Simulation summary

Compound	Functional	Remark	200 °C forward rate constant, log10(k/s⁻¹)	300 °C forward rate constant, log10(k/s⁻¹)	400 °C forward rate constant, log10(k/s⁻¹)	log₁₀(k_−1/s⁻¹), reverse step, per site with θ = 1 for each reacting adsorbate, T = 300 °C
the reaction CHNH2* → CNH2* + H* on N-terminated ε-TaN(10-11)	harmonic transition-state theory on optB88-vdW//rev-vdW-DF2	the same calculation in rev-vdW-DF2 missed its lab check on barriers	4.0	5.6	6.7	2.1